r²SCAN run on Zr3Pd2Al [P4/mmm, No. 123] finished: lattice constant a = 3.076 Å, lattice constant c = 11.77 Å
r²SCAN run on BaSn2Te3 [C2/m, No. 12] finished: lattice constant a = 8.079 Å, lattice constant b = 4.665 Å, lattice constant c = 11.55 Å, density = 5.779 g/cm³, mean distance to the nearest neighbour = 3.274 Å, mean distance from Sn to its 6 nearest neighbours = 3.237 Å
r²SCAN run on Zr3IrN [Cmcm, No. 63], niobium substitutional on zirconium (15-fold site), 1 in 18 finished: lattice constant a = 3.312 Å, lattice constant b = 11.46 Å, lattice constant c = 8.854 Å, mean distance from the doped site to its 2 nearest neighbours = 2.248 Å, change in volume per atom = -0.843 %
r²SCAN run on Nb4AgSnC2 [P-6m2] finished: lattice constant a = 3.198 Å, lattice constant c = 14.04 Å, density = 8.310 g/cm³, mean distance to the nearest neighbour = 2.379 Å, shortest distance between two atoms = 2.166 Å
r²SCAN run on Pd5Au2Ag [Pbam, No. 55], lithium substitutional on silver, 1 in 4 finished: lattice constant a = 5.633 Å, lattice constant b = 11.27 Å, lattice constant c = 3.952 Å, mean distance from the doped site to its 12 nearest neighbours = 2.785 Å, change in volume per atom = -0.819 %
r²SCAN run on Mg9Si5 [P6_3/m, No. 176], zirconium substitutional on magnesium (11-fold site), 1 in 18 finished: lattice constant a = 7.159 Å, lattice constant c = 12.25 Å, mean distance from the doped site to its 11 nearest neighbours = 3.058 Å, change in volume per atom = -0.524 %
r²SCAN run on PtAgO2 [C2/m, No. 12] finished: lattice constant a = 10.62 Å, lattice constant b = 3.081 Å, lattice constant c = 6.453 Å, density = 10.57 g/cm³, mean distance to the nearest neighbour = 2.054 Å, β of the conventional cell = 94.83 °
r²SCAN run on SrScSb [I4/mmm], Hf substituting for Sc, 1 in 10 finished: lattice constant a = 4.641 Å, lattice constant c = 16.84 Å, mean distance from the doped site to its 8 nearest neighbours = 3.115 Å, change in volume per atom = -0.427 %